r²SCAN gives SrYAuSe3 (P21/m) a hole mass (harmonic mean over directions) of 0.466 m_e.